Calculated properties

At the RPBE+D3 level, a sheet of BiSbSeTe2 (space group R3m) (1 layer) shows an average electron effective mass of 0.11 m₀.

According to DFT-PBEsol, the Ag(11-20) surface (space group #166) (t_film = 4.3 Å) has a surface energy σ of 1.19 J m⁻². In the lab, Ag (Fm-3m) shows a mean surface energy of 1.14 J/m².

At the DFT (LDA) level, nitrogen replacing carbon (NC) (site 2 of 6) in TiSiC2 (space group #156) (1 out of 24) (remark: doubtful) shows a net spin magnetisation per cell of 0.332 Bohr magnetons and a maximum local spin moment of 0.035 Bohr magnetons.

At the PBEsol+D3 level, Si substituting for C in a sheet of C (1 in 32) (remark: doubtful) shows an ionization potential (IP) of 4.35 eV.

At the DFT (LDA) level, aluminum replacing germanium (AlGe) (next to 3 C) in Ge3C (space group #160) (1 out of 21) shows a DOS near EF (about ±0.4 eV) of 0.135 states/eV per atom.

At the DFT-PBE level, a neutral C-on-N antisite in ZrTaCN (space group P3m1) (36-atom cell, from the pure elements) shows a formation energy E_f of 1.51 eV.

According to DFT-r2SCAN, a neutral cadmium self-interstitial (Cd_{i}) in CdAs2 (space group #98) (supercell of 24 atoms) has a theoretical widest gap in the density of states around EF of 0.253 eV and a theoretical gap between the highest occupied and lowest unoccupied levels of 0.000 eV. In the lab, undoped CdAs2 (I4122) shows a band gap of 1.0 eV (298 K).

At the DFT-PBEsol level, neutral antisite molybdenum on the aluminum sublattice (MoAl) in MoAl12 (space group #204) (supercell of 26 atoms) shows a mean outward NN displacement Δr around the defect of -0.036 Å and a maximum host-atom displacement of 0.115 Å.